Hg2BeF6 [I-42m] by r2SCAN+rVV10 => net spin moment 0.00 Bohr magnetons per atom
monoclinic B₂S₄Zn [P2₁, #4] by r²SCAN => mean atomic volume 15.9 Å3/atom